Compound; Symmetry; Theory; Phonon contribution to the Helmholtz free energy (T = 50 K) [meV/atom]; Phonon contribution to the Helmholtz free energy (T = 100 K) [meV/atom]; Phonon contribution to the Helmholtz free energy (T = 200 K) [meV/atom]; Phonon contribution to the Helmholtz free energy (T = 298 K) [meV/atom]; Phonon contribution to the Helmholtz free energy (T = 600 K) [meV/atom]; Phonon contribution to the Helmholtz free energy (T = 1000 K) [meV/atom]
CsC4O3SF9; P2_1, no. 4; r2SCAN+rVV10; 98; 94; 81; 62; -27; -194